Calculated properties

Compound; Symmetry; System; Theory; Remark; Result
rhombohedral Co6PdPtSi8 (cobalt palladium platinum silicide); #146; -; GFN1-xTB (tight binding); -; "elastic constant C44 59.76 GPa; highest zone-centre vibration of the computed cell 385.4 cm⁻¹; energy of mixing from Co3PtSi4 and Co3PdSi4 in the R3 structure -1.153 meV/atom"
(010) monoclinic ordered GeS0.5Te0.5 surface; #8; slab thickness = 6.1 Å; DFT-PBE; -; "mean distance to the nearest neighbour 2.508 Å; distance between the film's outermost nuclei 4.200 Å; shortest distance between two atoms 2.213 Å"
trigonal TaMoSSe3; #156; neutral Se-site vacancy (site 2 of 3), supercell size: 24 atoms, reference: pure elements; optB88-vdW; doubtful: it includes the strain energy of another functional's geometry; formation energy 2.28 eV
monoclinic YSc4AlN6 (yttrium scandium aluminum nitride); #6; -; PET-MAD-S 1.6+D3(BJ) (machine-learned potential); -; formation energy -2.03 eV per atom